Computed values

With GLLB-SC, we obtain for BeCdSSe (P3m1) (-2.25% biaxial strain in the (0001) plane, other dimensions held) a hole conductivity effective mass (directional harmonic mean) of 0.447 m_0.
Calculations on the Ti-Nb-Ru compound Ti₂NbRu₃ (P4/mmm, No. 123) with GGA-PBEsol (remark: without LO-TO splitting) yield a highest Γ-point phonon frequency of 325 cm⁻¹.
With GGA-PBEsol, we obtain for SrAlSiH (P3m1, No. 156) (-1.5% biaxial strain in the (0001) plane) an ε_zz (z normal to the (0001) plane) of 1.281 %.
With GGA-PBE, we obtain for B1 lead(II) selenide (remark: without LO-TO splitting) a highest Γ-point phonon frequency of 31 cm⁻¹. Experimentally, it has a zone-centre TO phonon of 44 cm⁻¹ (NaCl type, 77 K).